normal Al-O bond near the interface of a-Al₂O₃ on a-SiO₂, 0.6 Å into the amorphous Al2O3 from interface 1, total charge 0, reaction: Al-O + H2O → Al-OH + H-O by RPBE (remark: one path at one site in one model; the bonds that change differ from those named; an end point may not be fully relaxed; the path dips below its end; not checked against measurements) -> relative energy of the final state (zero: separated neutral site and H₂O gas molecule) 0.47 eV